DFT results

Within r²SCAN + T-matrix and Boltzmann transport, the O_N defect in beta-Si₃N₄ (-1 charged defects on the threefold-axis N site (2c), 1×10^20 per cm³, phonon scattering by free carriers not included, mean over crystal directions) (remark: this method missed its lab check on dopants that give free carriers; the defect's scattering is probably a little low; this method makes the pure crystal's conductivity far too high) is found to have a lattice thermal conductivity at 300 K (with only the defect's force-constant change) of 114 W/(m K).